DFT results

Crystal	System	Method	Remark	Result
(2×1) Si(100) with H on every dimer atom, one each	etch step (*Si)SiI3 + I(g) → *Si• + SiI4(g) (I• breaking the last Si-Si back bond; once the site has reacted with 2 HI), lateral cell area of 1.18 nm²	r2SCAN+rVV10	not checked against measurements; its electronic state is in doubt; other bonds change too	desorption energy of the gaseous product 0.45 eV
(010) facet of YF3	ligand transfer F* + Hacac → acac* + HF, which hands acac to a top Y atom (originally bonded to 8 F), lateral cell area of 1.66 nm²	r2SCAN+rVV10	-	O-Y distance at the transition state (a bond that the reaction forms) 2.41 Å; H-F distance at the transition state (a bond that the reaction forms) 1.33 Å; H-O distance at the transition state (a bond that the reaction breaks) 1.06 Å; F-Y distance at the transition state (a bond that the reaction breaks, shorter of two) 2.73 Å; F-Y distance at the transition state (a bond that the reaction breaks, longer of two) 3.25 Å; lower bound on the transition state's imaginary frequency 51 cm-1
amorphous SiO2 with 4.1 OH groups per square nanometer	reaction O-SiH3* + H2O → O-SiH2(OH)* + H2 (co-reactant's ligand exchange; following O-H* + SiH3(NiPr2) → O-SiH3* + HNiPr2; the grafted Si is bonded to one O of the surface), 1.45 nm² slab cell	RPBE//r2SCAN+rVV10	r2SCAN+rVV10 missed its lab check on barriers; one patch of a glass that a learned potential made	activation barrier (from the adsorbed state) 1.46 eV; transition-state energy (relative to the separated reactants) 1.13 eV; reverse barrier (from the adsorbed products) 2.14 eV
bare Ru(0001) slab	reaction Ru(tmm)(CO)3 → C7H5O3Ru* + H* (by C-H scission; Ru(tmm)(CO)3 = tricarbonyl(trimethylenemethane)ruthenium) at a full inhibitor layer of benzaldehyde (bound by benzaldehyde → C7H5O* + ½ H2; 2.5 per nm²), less one molecule per cell,, 1.57 nm² supercell, gas pressure 10 Pa	transition-state theory on optB88-vdW//r2SCAN+rVV10	not checked against measurements; assumes that the H is carried off; with estimated vibrations	log10 of the net rate per site in s⁻¹, ignoring competing reactions (150 °C) -0.1; log10 of the net rate per site in s⁻¹, ignoring competing reactions (250 °C) -0.3; log10 of the net rate per site in s⁻¹, ignoring competing reactions (350 °C) -0.4